First-principles data

With WC, we obtain for tetragonal AgAu₂ intermetallic [I4/mcm, no. 140] a density of states within about 0.2 eV of the Fermi energy of 0.304 states/eV per atom. Calculations on hexagonal hafnium carbide (HfC₂) [P6/mmm, no. 191] with DFT-r2SCAN yield a density of states within about 0.2 eV of the Fermi energy of 0.257 states/eV per atom and a mean magnitude of the group velocity on the Fermi surface of 9.383 10⁵ m/s. Calculations on LiPtGa2 [Fm-3m] with DFT (LDA) yield a density of states within about 0.2 eV of the Fermi energy of 0.222 states/eV per atom and a mean magnitude of the group velocity on the Fermi surface of 10.80 10⁵ m/s. With DFT-r2SCAN, we obtain for CuAl3 [I4/mmm] a density of states within about 0.2 eV of the Fermi energy of 0.330 states/eV per atom and a mean magnitude of the group velocity on the Fermi surface of 13.09 10⁵ m/s. Calculations on hexagonal strontium aluminum silicide (SrAlSi) [P6̄m2, no. 187] with DFT-PBEsol yield a density of states within about 0.2 eV of the Fermi energy of 0.413 states/eV per atom, a mean magnitude of the group velocity on the Fermi surface of 5.790 10⁵ m/s, a direction-averaged Drude plasma frequency of 4.038 eV, a free-carrier plasma energy in the ab plane of 4.359 eV, an ωp ∥ c of 3.304 eV and a direction-averaged ρλ of 18.40 10⁻¹⁶ Ω m². Calculations on cubic ReO₃ with AM05 (remark: doubtful) yield a density of states within about 0.2 eV of the Fermi energy of 0.213 states/eV per atom. Calculations on IrO2 [P42/mnm] with DFT-PBEsol yield a density of states within about 0.2 eV of the Fermi energy of 0.483 states/eV per atom, a modulus of rigidity (Hill average) of 103.0 GPa, a Hill Young's modulus EH of 277.2 GPa, a single-crystal elastic constant C11 of 332.5 GPa, a single-crystal elastic constant C12 of 281.5 GPa and a single-crystal elastic constant C13 of 220.2 GPa. With DFT-r2SCAN, we obtain for tetragonal Nb₂TaRu₃ intermetallic [P4/mmm, no. 123] a density of states within about 0.2 eV of the Fermi energy of 0.950 states/eV per atom, a modulus of rigidity (Hill average) of 63.38 GPa, a Hill Young's modulus EH of 175.2 GPa, a single-crystal elastic constant C11 of 366.0 GPa, a single-crystal elastic constant C12 of 185.7 GPa and a single-crystal elastic constant C13 of 202.6 GPa. Calculations on fluorite-type TiH₂ with DFT-r2SCAN yield a density of states within about 0.2 eV of the Fermi energy of 0.556 states/eV per atom and a mean magnitude of the group velocity on the Fermi surface of 1.972 10⁵ m/s. Calculations on hexagonal titanium aluminum nitride (Ti₂AlN) [P6₃/mmc, no. 194] (under 5 GPa pressure) with DFT-PBEsol yield a density of states within about 0.2 eV of the Fermi energy of 0.448 states/eV per atom. Calculations on CsCl-type RuTi with DFT-PBE yield a density of states within about 0.2 eV of the Fermi energy of 0.259 states/eV per atom, a mean magnitude of the group velocity on the Fermi surface of 7.054 10⁵ m/s, a direction-averaged Drude plasma frequency of 4.741 eV and a direction-averaged ρλ of 15.35 10⁻¹⁶ Ω m². With AM05, we obtain for hexagonal YPt₅ intermetallic [P6/mmm, no. 191] (cell parameters taken from YCu₅) a density of states within about 0.2 eV of the Fermi energy of 0.613 states/eV per atom. With DFT-PBEsol, we obtain for C15 W₂Zr ((110)-plane biaxial strain: +0.5%) a density of states within about 0.2 eV of the Fermi energy of 0.464 states/eV per atom, a direction-averaged Drude plasma frequency of 4.676 eV, a direction-averaged ρλ of 14.37 10⁻¹⁶ Ω m², a strain energy of 1.015 meV/atom and an average in-plane stress (σxx + σyy)/2 (tensile > 0) of 1.774 GPa. With DFT (LDA), we obtain for AgAuI2 [I4/mcm] a density of states within about 0.2 eV of the Fermi energy of 0.684 states/eV per atom. Calculations on rocksalt BP with PBE+D3 yield a density of states within about 0.2 eV of the Fermi energy of 0.380 states/eV per atom, a mean magnitude of the group velocity on the Fermi surface of 10.95 10⁵ m/s and an E − EZB of 1044 meV/atom. With DFT-PBEsol, we obtain for NbTaW2 [Cmm2] a density of states within about 0.2 eV of the Fermi energy of 0.656 states/eV per atom, a mean magnitude of the group velocity on the Fermi surface of 5.931 10⁵ m/s, a modulus of rigidity (Hill average) of 93.65 GPa, a Hill Young's modulus EH of 250.1 GPa, a direction-averaged Drude plasma frequency of 7.108 eV and a direction-averaged ρλ of 7.456 10⁻¹⁶ Ω m².